r2SCAN predicts that Bi3O4Cl in C2/c has an elastic constant (C11) of 62.0 GPa, an elastic constant (C12) of 28.0 GPa, an elastic constant (C13) of 20.1 GPa, an elastic constant (C22) of 81.8 GPa, an elastic constant (C23) of 18.8 GPa and an elastic constant (C33) of 85.5 GPa.
r2SCAN+rVV10 gives BiIn4Te3 in I4/mmm an elastic constant (C11) of 95.5 GPa, an elastic constant (C12) of 27.2 GPa, an elastic constant (C13) of 28.0 GPa, an elastic constant (C33) of 96.8 GPa, an elastic constant (C44) of 16.5 GPa and an elastic constant (C66) of 17.0 GPa.
r2SCAN predicts that In6SnBi in P4/mmm (remark: elastically unstable) has an elastic constant (C11) of 67.7 GPa, an elastic constant (C12) of 24.8 GPa, an elastic constant (C13) of 35.7 GPa, an elastic constant (C33) of 42.2 GPa, an elastic constant (C44) of -1.5 GPa and an elastic constant (C66) of 1.8 GPa.
r2SCAN predicts that Ba6Sr2Ca in P21/m has an elastic constant (C46) of 0.1 GPa.